{"formula": "Mg2MoB6(10-10) surface", "sg": "#191", "case": "outermost layer MgB2, subsurface MoB2", "xc": "r2SCAN", "outer atoms move out from slab middle (B) [Å]": -0.13, "outer atoms move out from slab middle (Mg) [Å]": 0.16}